r²SCAN+D3(BJ) gives monoclinic AsAuCO in No. 11 an electron effective mass m* of 0.64 m₀.